Al₂BeS₄ (I4̄2m) by Boltzmann equation in r2SCAN => r2SCAN BTE coherent share of κ_lat at 300 K 0.37 %, ratio of largest to smallest principal lattice thermal conductivity at 300 K from the phonon Boltzmann equation at the r²SCAN level 1.05, r2SCAN BTE phonon thermal conductivity κ_ph in the direction of poorest heat conduction at 300 K 26.91 W/m·K, mean relative phonon linewidth at 300 K (r2SCAN) 0.5 %, average lattice thermal conductivity at 300 K (r2SCAN) 27.4 W/m·K
GaHgSbTe (R3m) by Boltzmann equation in r2SCAN+rVV10 => r2SCAN BTE coherent share of κ_lat at 300 K 4.06 %, mean relative phonon linewidth at 300 K (BTE, r2SCAN) 4.52 %